formula & symmetry & case & theory & remark & result \\
\hline
LaNiGa3 & I-4m2 & (100) surface, 8.4 Å film & MACE-MPA-0 (machine-learned potential) & - & surface formation energy 1.0 J m⁻² \\
KInGe2O6 & C2/c & S substituting for O (site 2 of 3), 1 in 24 & DFT (PBEsol) & - & substitutional energy 3.0 eV \\
La$_{2}$YIn$_{3}$SeS$_{5}$ & Cm & - & HSE06 hybrid DFT & - & computed energy gap 2.0 eV \\
BaMgH$_{4}$(110) & Cmcm & 11.8 Å thick film & HISS & - & computed lowest direct band-gap energy E$_{dir}$ 3.445 eV \\
Ag$_{4}$Ni$_{5}$ & C2/m & - & PET-OMat-S (machine-learned potential) & - & V/N 14 Å^3/atom \\
BaAgSeF & P4/nmm & (100) surface, 6.5 Å film & DFT (PBEsol) & - & electron affinity (EA) 2.4 eV \\
ordered Hf$_{3.5}$Zr$_{0.5}$FeNiAs$_{2}$ & Cm & - & HSE06 hybrid DFT & - & D(E) averaged from about 0.4 eV below to about 0.4 eV above E$_{F}$ 0.477 states/eV per atom \\
LaCu$_{2}$P$_{2}$(11$\bar{2}$0) & P$\bar{3}$m1 & 7.9 Å thick film & DFT (PBEsol) & - & work function φ 4.0 eV \\
B2 LaTl(110) & - & 11.1 Å thick film & r2SCAN+SOC & - & work function φ 2.9 eV \\
ScRhAu$_{2}$ & I$\bar{4}$m2 & - & DFT (PBEsol) & - & C13 142.2 GPa; C33 237.4 GPa; C44 84.06 GPa; Voigt-Reuss-Hill Poisson ratio ν$_{VRH}$ 0.332; longitudinal acoustic velocity (polycrystalline average) 4.324 km s⁻¹; isotropic aggregate V$_{S}$ 2.169 km s⁻¹ \\
Y$_{3}$InS(100) & Cmcm & 7.8 Å thick film & DFT (PBEsol) & - & computed energy gap 0.0 eV \\
Sc6Sn2N & Fm-3m & (111) surface, 5.1 Å film & DFT-LDA & doubtful: it includes the strain energy of another functional's geometry & surface formation energy 1.4 J m⁻² \\
Ti$_{6}$Ge$_{2}$Pt & P$\bar{6}$2m & - & HSE06 hybrid DFT & - & V/N 16 Å^3/atom \\
TaAl & I41/amd & (110) surface, 11.1 Å film & DFT (PBEsol) & - & work function φ 4.1 eV \\
BaMgIn$_{3}$ & - & (100)-oriented slab, about 7 Å thick, with thallium in place of the outermost indium & optPBE-vdW & - & work function φ 3.9 eV \\
Sr$_{4}$BiTe$_{3}$ & Pm$\bar{3}$m & Bi$_{Sr}$[0] center (next to 6 Te), 32-site supercell & r2SCAN meta-GGA & - & average nearest-neighbor outward relaxation at the defect site -0.140 Å; maximum change in position of a host atom 0.140 Å \\